- ErZnGa in #194: r²SCAN orbital-resolved DOS at E<sub>F</sub> for Er 5d (eV⁻¹ per Er atom) 0.78, orbital-resolved DOS at E<sub>F</sub> for Zn 3d (eV⁻¹ per Zn atom) 0.017, orbital-resolved DOS at E<sub>F</sub> for Ga 4s (eV⁻¹ per Ga atom) 0.007, orbital-resolved DOS at E<sub>F</sub> for Ga 4p (eV⁻¹ per Ga atom) 0.23
- Zr<sub>6</sub>RhSn<sub>2</sub> in #189: r²SCAN orbital-resolved DOS at E<sub>F</sub> for Zr 4d (eV⁻¹ per Zr atom) 1.07, orbital-resolved DOS at E<sub>F</sub> for Rh 4d (eV⁻¹ per Rh atom) 0.37, orbital-resolved DOS at E<sub>F</sub> for Sn 5s (eV⁻¹ per Sn atom) 0.011, orbital-resolved DOS at E<sub>F</sub> for Sn 5p (eV⁻¹ per Sn atom) 0.22
- Co<sub>2</sub>RuGaC in #123: r²SCAN orbital-resolved DOS at E<sub>F</sub> for Co 3d (eV⁻¹ per Co atom) 0.49, orbital-resolved DOS at E<sub>F</sub> for Ru 4d (eV⁻¹ per Ru atom) 0.46, orbital-resolved DOS at E<sub>F</sub> for Ga 4s (eV⁻¹ per Ga atom) 0.008, orbital-resolved DOS at E<sub>F</sub> for Ga 4p (eV⁻¹ per Ga atom) 0.055, orbital-resolved DOS at E<sub>F</sub> for C 2p (eV⁻¹ per C atom) 0.087
- Er<sub>3</sub>Ir<sub>3</sub>Ga<sub>8</sub> in #71: r²SCAN orbital-resolved DOS at E<sub>F</sub> for Er 5d (eV⁻¹ per Er atom) 0.53, orbital-resolved DOS at E<sub>F</sub> for Ir 5d (eV⁻¹ per Ir atom) 0.48, orbital-resolved DOS at E<sub>F</sub> for Ga 4s (eV⁻¹ per Ga atom) 0.030, orbital-resolved DOS at E<sub>F</sub> for Ga 4p (eV⁻¹ per Ga atom) 0.29